{"compound": "low-density amorphous InGaZnO4 (5.53 g/cm³)", "system": "O atom (neighbours In at 2.04 Å (which has 5 O), In at 2.10 Å (5 O), In at 2.11 Å (6 O)), non-defective cell, melt-quench realization 2, spectrum broadened by 1 eV, photon energies calibrated using the experimental ZnO peak", "method": "r2SCAN with a full core hole", "remark": "not checked against measurements; a learned potential made the glass", "peak cross-section of the O K-edge absorption (1st of 3 peaks) [Mb]": 1.35, "peak cross-section of the O K-edge absorption (2nd of 3 peaks) [Mb]": 0.55, "peak cross-section of the O K-edge absorption (3rd of 3 peaks) [Mb]": 0.65}